Computed values

ordered Sc0.125Al0.875N in Cm, no. 8, interstitial Co atom, ordered alloy, under the most favorable growth conditions for the defect, Δμ_Co = 0 eV relative to the elemental phase by r2SCAN with HSE06 band edges (remark: a lower state may be missing; not converged with the cell's size; not checked against measurements) → E_f(q = -2, E_F = E_VBM) 15.21 eV
gas-phase electron-impact dissociative ionization e + HCNH → NH⁺ + CH + 2e, parent molecule: iminomethyl radical by ωB97M-V//ωB97X-D3(BJ) (remark: not checked against measurements; a ground state's spin is unsure) → E_th (thermochemical, 0 K) 20.42 eV
first transition state in the aqueous cleavage of the Si-C bond of Si(OSiH3)2(OH)-CH3 (a cluster model of a low-k organosilicate) by HF, 3 further explicit waters, etchant at 1 mol/L, associative path; at this point: Si-F forms and 2 H transfers by B3LYP-D4/C-PCM → internuclear distance of the scissile Si–C bond to the leaving group 1.864 angstrom, modulus of the imaginary frequency ω_i 503 cm⁻¹, Si···F distance for the bond being formed 1.983 angstrom, forming bond–leaving group bond angle 86 °
Si(110), with one H on each top Si atom, after replacing 2.4 H per nm² by Cl, 1.25 nm² cell by HSE06//r2SCAN+rVV10 (remark: r2SCAN+rVV10 missed its lab check on level shifts) → valence-band maximum (VBM) of the upper half-slab on the absolute vacuum scale -5.55 eV, LUMO energy of the top half of the slab with respect to the vacuum level -3.91 eV
amorphous multicomponent oxide with In, Ga and Zn cations in a mole ratio of 2:1:2, In atom (bonded to 6 O; 3.55 Å from the defect) at an O vacancy (charge 0; the missing O was bonded to 2 In and 2 Zn; nearest metals Zn at 1.8 Å, In at 1.9 Å, Zn at 2.2 Å, In at 2.5 Å and In at 2.9 Å) by r2SCAN (remark: not checked against measurements; a learned potential made the glass; it may ionize in a larger cell; with the core hole its sign may differ) → In 1s BE shift (initial state only) vs. mean In BE of the defect-free film 0.18 eV, initial-state ΔBE(In 1s) vs. the same atom without the defect 0.11 eV
Si2ON2 in Cmc21, Re on Si's site by DD-RSH-CAM → nearest-neighbor Re-O distance (charge state 0) 1.81 angstrom, displacement of Re from the lattice site in charge state 0 0.25 angstrom, nearest-neighbor Re-O distance (charge state -1) 1.85 angstrom, displacement of Re from the lattice site in charge state -1 0.28 angstrom, nearest-neighbor Re-O distance (charge state -2) 1.68 angstrom, displacement of Re from the lattice site in charge state -2 0.77 angstrom
amorphous SiO2 with 4.1 OH per nm², Hf atom (in C12H33HfN4; bonded to 4 N, and to 2 O of the surface) of reacted Hf(NEtMe)4 (turned into C12H33HfN4 (with H from the slab, on O)), coverage 0.69 per nm² by PBEsol ΔSCF on r2SCAN+rVV10 geometries (remark: not checked against measurements; one small patch, and a learned potential made the glass; the surface is metastable, as it has a lower form; other products may be lower; less sure for a transition metal in a compound) → Hf 4f7/2 BE shift (ref. Hf bound to 4 N in gaseous TEMAH) 0.06 eV
the reaction C2H6* → C2H5* + H* on Ir(111) by r2SCAN+rVV10//rev-vdW-DF2 (remark: not checked against measurements) → reaction energy relative to isolated adsorbed species, without coadsorbate interactions -0.28 eV
Ga-Zn-O in the amorphous phase (Ga:Zn at. ratio 1:5), Zn atom (bonded to 4 O; 3.62 Å from the defect) at an O vacancy (charge 0; the missing O was bonded to 1 Ga and 2 Zn; nearest metals Ga at 1.6 Å, Zn at 1.6 Å, Zn at 1.7 Å, Zn at 3.2 Å and Ga at 3.3 Å) by r2SCAN (remark: not checked against measurements; a learned potential made the glass; with the core hole its sign may differ) → Zn 1s BE shift (initial state only) vs. mean Zn BE of the defect-free film -0.41 eV, initial-state ΔBE(Zn 1s) vs. the same atom without the defect -0.07 eV
the gas-phase dissociation OsOCl4 → OsOCl3 + Cl by ωB97M-V//ωB97X-D3(BJ) (remark: not checked against measurements) → bond dissociation energy at 0 K 2.23 eV
hydroxyl-covered (0001) plane of α-phase Al2O3 with 15.3 × 10¹⁴ bridging OH groups per cm², ordered monolayer of the silanetriol C6H8O3Si (O-H* + R-Si(OH)3 → O-Si(OH)2R* + H2O, R = phenyl), coverage 3.41 molecules nm⁻², 2 per surface cell by r2SCAN+rVV10 on rev-vdW-DF2 geometries (remark: not checked against measurements; the silanes aren't cross-linked) → SAM formation energy per molecule vs the unfunctionalized surface and gas-phase precursor (negative if exothermic) -0.53 eV
gas-phase reaction Zn(iPr)Cl → ZnCl + iPr by a collision-limit estimate on ωB97M-V//PBE0-D3(BJ) (remark: not checked against measurements) → common logarithm of an upper bound on the high-pressure-limit rate constant in s⁻¹ at 200 °C -10.7, common logarithm of an upper bound on the high-pressure-limit rate constant in s⁻¹ at 300 °C -5.5, common logarithm of an upper bound on the high-pressure-limit rate constant in s⁻¹ at 400 °C -1.9
the reaction SiH3CH2CHCH2* → CH2CHCH2* + SiH3* on Si-terminated CoSi2(111) by RPBE//rev-vdW-DF2 (remark: not checked against measurements) → reaction energy relative to isolated adsorbed species, without coadsorbate interactions -0.57 eV
gaseous GaH2(OH), name: dihydrido(hydroxo)gallium by ωB97X-D3(BJ) → distance from central Ga to ligand H 1.553 angstrom, Ga–O distance 1.790 angstrom, θ(H–Ga–H) 128 °, smallest H–Ga–O valence angle 114 °, largest ∠H–Ga–O 117 °
Ru(Me-amd)2(CO) adsorbed on Al-terminated RuAl(100), Me-amd: N,N'-dimethylacetamidinate by r2SCAN+rVV10//rev-vdW-DF2 (remark: the same calculation in rev-vdW-DF2 missed its lab check) → formation energy relative to Ru(s), CH4(g), NH3(g), H2O(g) and H2(g) 8.21 eV
bare (0001) face of ruthenium, reaction Ru(EtCp)2 → C14H17Ru* + H* (by C-H scission; Ru(EtCp)2 = bis(ethylcyclopentadienyl)ruthenium) at a full inhibitor layer of thiophene (bound by thiophene → C4H4S*; 2.5 per nm²), less one molecule per cell,, surface cell area 1.57 nm² by rev-vdW-DF2//r2SCAN+rVV10 (remark: not checked against measurements; an unconfirmed saddle) → E_TS relative to the separated reactants -0.14 eV, surface reaction barrier starting from the adsorbed state 0.88 eV, transition-state energy difference between the inhibited and uninhibited surfaces (inhibited − uninhibited, each at its best site) 1.70 eV
rutile cell of 8 TiO2 formula units with 2 Ti replaced with B and 1 O atom removed, most favorable arrangement found, P1 symmetry, no external stress by DD-PBE0 on r2SCAN+rVV10 geometries (remark: not checked against measurements; the rutile cell is probably only metastable) → calculated bandgap 4.03 eV
monoclinic HfO2 in P21/c, Si on Hf's site next to a vacancy of Hf, charge -3, spin 1/2, about C1 symmetry, nucleus: Si with 4 O at 1.58 to 1.72 Å and 1 Hf at 2.84 Å, part of the defect, 3.41 Å from the atom with the most spin by HSE06 (remark: the isotropic part lacks core polarization) → ²⁹Si isotropic hf coupling (A_xx + A_yy + A_zz)/3 0.38 MHz, ²⁹Si dipolar hyperfine coupling T (A∥ = a_iso + 2T) -0.37 MHz
CoCp(CO)2 adsorbed on bare AlN(10-10), intact molecule, surface coverage 1.08 nm^-2 by r2SCAN+rVV10 (remark: not checked against measurements) → adsorption energy E_ads (negative = exothermic) -3.56 eV
amorphous multicomponent oxide with In, Ga and Zn cations in a mole ratio of 3:1:1, In atom (bonded to 5 O; 3.97 Å from the defect) at interstitial H (charge +1; as a hydroxyl; nearest metals In at 2.5 Å, In at 2.8 Å, In at 2.9 Å, In at 3.1 Å and In at 3.1 Å) by HSE06 on r2SCAN geometries (remark: such values missed their lab check, which had only other elements; a learned potential made the glass) → ¹¹⁵In nuclear quadrupole coupling constant (C_Q) 278 MHz
free-standing ZrO2 slab (parent phase: tetragonal P42/nmc, orientation: (100), cation layers: 8), Miller indices refer to a 3.6 × 3.6 × 5.2 Å cell, 1 O per 37 Å² cell on each surface replaced by 2 F each by r2SCAN+rVV10 (remark: not checked against measurements; it may have no barrier to the lower form; only metastable; the k-mesh can miss a band edge) → electron affinity from the bulk CBM, averaged over both surfaces 3.70 eV
wurtzite ZnO in P63mc, C on O's site, charge +1, spin 3/2, about C3v symmetry, nucleus: Zn with 4 O at 1.96 to 1.99 Å, 3.81 Å from the atom with the most spin, mean of 6 alike by PBEsol on HSE06 geometries (remark: this charge is never the stable one) → spin density integrated over the atom's Voronoi cell 0.000 electrons
amorphous multicomponent oxide with In, Ga and Zn cations in a mole ratio of 1:2:1, H atom (neighbours Zn at 1.69 Å (which has 3 O), Zn at 1.71 Å (3 O); nearest O at 2.89 and 2.91 Å) at an O vacancy holding one H (charge -1; as H on metal; the missing O was bonded to 1 Ga and 3 Zn; nearest metals Zn at 1.7 Å, Zn at 1.8 Å, Zn at 2.3 Å, Ga at 2.8 Å and In at 3.5 Å) by LAK on r2SCAN geometries (remark: such values missed their lab check, which had only other elements; a learned potential made the glass; metals trap two of the electrons, and in HSE06 such forms are almost never as stable as charge +1) → ²H quadrupolar coupling constant (C_Q) 0.054 MHz, quadrupole asymmetry parameter η 0.54
an adlayer of CH3 on Al/Rh-terminated RhAl(110), 1.01 nm² cell by RPBE//rev-vdW-DF2 (remark: not checked against measurements) → average chemisorption or physisorption energy per adsorbate at 1.0 per nm², negative if bound -1.36 eV, average chemisorption or physisorption energy per adsorbate at 3.0 per nm², negative if bound -1.34 eV, average chemisorption or physisorption energy per adsorbate at 4.9 per nm², negative if bound -1.31 eV, average chemisorption or physisorption energy per adsorbate at 5.9 per nm², negative if bound -1.30 eV, average chemisorption or physisorption energy per adsorbate at 7.9 per nm², negative if bound -1.21 eV, average chemisorption or physisorption energy per adsorbate at 8.9 per nm², negative if bound -1.06 eV